Calculated properties

[PBEsol] Si self-diffusion along the Σ9 (221)[1-10] symmetric tilt grain boundary in diamond-cubic Si, charge 0 (remark: not checked against measurements; not relaxed in its magnetic state; a lower path may exist): migration barrier of the Si vacancy (along [1-10]) = 0.27 eV, migration barrier of the Si vacancy (along [11-4]) = 0.68 eV